Crystal & Symmetry & Theory & Nearest neighbours (Co–B) [Å] & Nearest neighbours (Fe–Co) [Å] & Nearest neighbours (La–Co) [Å] & Nearest neighbours (La–Fe) [Å] \\
\hline
LaFeCo3B & P6/mmm & r²SCAN & 2.06 & 2.47 & 2.95 & 2.99 \\